First-principles data

| crystal | space group | system | functional | remark | result |
|---|---|---|---|---|---|
| Si(110) with adsorbed H covering the rest of the surface | - | band of the Si-C stretch of CH3 bonded to Si (mixed with the wag of SiH2 bonded to C and Ge; one mode per cell) at the reacting site after the step SiH3CH3(g) → SiH2CH3* + H* (at two bonded surface atoms (bare Ge and bare Ge)), computational cell 1.3 nm² in area | r²SCAN+rVV10 | the product may have lower forms | harmonic wavenumber 710 cm-1; harmonic wavenumber with D in place of H 633 cm-1 |
| hydroxylated α-cristobalite SiO2(101) (single silanols, 4.9 OH/nm²) | - | band of the Hf-Cl stretch of Cl bonded to Hf (one mode per cell) at the reacting site after the step B-O-H* + HfCl4 → B-O-HfCl3* + HCl (earlier: BCl3 binds at O-H and loses Cl as HCl, then H2O replaces the grafted group's Cl with OH, releasing HCl (twice)), computational cell 1.6 nm² in area | r²SCAN+rVV10 | such values missed their lab check in r2SCAN+rVV10; the product may have lower forms; less sure, as it couples to atoms that were held | harmonic wavenumber 325 cm-1; harmonic wavenumber with D in place of H 324 cm-1 |
| a-InGaZnO4 terminated by OH at an areal density of 6.9 nm⁻² | - | band of the Hf-O stretch of O bonded to Hf and two Zn (mixed with the symmetric Zn-O stretch of O bonded to Hf and two Zn; one mode per cell) at the reacting site before the step O-HfCl3* + H2O → O-HfCl2(OH)* + HCl (earlier: HfCl4 binds at O-H and loses Cl as HCl), computational cell 1.2 nm² in area | rev-vdW-DF2 | such values missed their lab check in r2SCAN+rVV10; one small patch, and a learned potential made the glass; other bonds also changed, which the equation doesn't show | harmonic wavenumber 685 cm-1 |
| hydroxylated m-HfO2(-111) (2.3 terminal OH and 2.3 μ-OH per nm²) | - | band of the torsion of OH bonded to Hf (mixed with the Hf-O stretch of OH bonded to Hf; one mode per cell) at the reacting site before the step O-H* + InMe3 → O-InMe2* + CH4, computational cell 1.3 nm² in area | GGA-PBEsol | such values missed their lab check in r2SCAN+rVV10 | harmonic wavenumber 537 cm-1 |
| GaN(10-10) slab with a single H adsorbed on every top-layer N and a single NH2 on every top-layer Ga | - | band of the rock of CH3 bonded to Si (the 3rd highest in wavenumber of 3 such; one mode per cell) at the reacting site after the step N-H* + SiMe3(NMe2) → N-SiMe3* + HNMe2, computational cell 1.0 nm² in area | r²SCAN+rVV10 | the product may have lower forms | harmonic wavenumber 659 cm-1; harmonic wavenumber with D in place of H 496 cm-1 |
| hydroxylated α-Al2O3(0001), with 15.3 bridging OH per nm² | - | band of the O-H stretch of hydrogen-bonded OH bonded to two Al and Ru (the higher in wavenumber of 2 such; one mode per cell) at the reacting site after the step O-H* + RuCp2 → O-Ru(C5H5)* + CpH, 1.4 nm² cell | GGA-PBEsol | such values missed their lab check in r2SCAN+rVV10; the product may have lower forms | harmonic wavenumber 3442 cm-1 |
| β-Si3N4(0001) with 6.0 NH2 and 6.0 NH per nm² | - | gain peak (mostly the Mo-N stretch of N bonded to C and Mo) in the infrared difference spectrum (after less before, reacting groups only, field normal to the surface, 20 cm-1 line width) of the step N-H* + Mo(NtBu)2(NMe2)2 → N-Mo(NtBu)2(NMe2)* + HNMe2, 1.5 nm² cell | r²SCAN+rVV10 | such values missed their lab check in r2SCAN+rVV10; the product may have lower forms | harmonic wavenumber 1106 cm-1 |
| 3C-SiC | F-43m | Al on Si's site next to interstitial H, 3C polytype, charge 0, Cs symmetry, local vibrational mode: the highest of 3, mainly a stretch of C-H | HSE06 at r²SCAN's lattice | rough, as the stretch pulls hard on its neighbours | harmonic wavenumber 2868 cm-1 |
| clean (110) surface of molybdenum | - | band of the Si-H stretch of SiH bonded to four Mo (one mode per cell) at the reacting site after the step SiH2Cl* → SiH2* + Cl* (earlier: SiH2Cl2 dissociates at its bond to Cl), computational cell 1.1 nm² in area | r²SCAN+rVV10 | such values missed their lab check in r2SCAN+rVV10; the product may have lower forms | harmonic wavenumber 2178 cm-1; anharmonic wavenumber (Morse estimate) 2098 cm-1; harmonic wavenumber with D in place of H 1568 cm-1 |